DFT results

[r²SCAN + one-dimensional multiphonon theory with HSE06 coupling] monoclinic HfO2 (space group P21/c, monoclinic), Cu at an interstitial site, net spin 1 μB at charge +2 and 0 μB at charge +1 (remark: one vibration describes it poorly; the host also self-traps holes; depends on where the coupling is taken; such values missed their lab check badly, and real capture can be far faster): hole capture cross section by direct multiphonon emission at 300 K for the defect in charge state +1 = 2.1e-17 cm²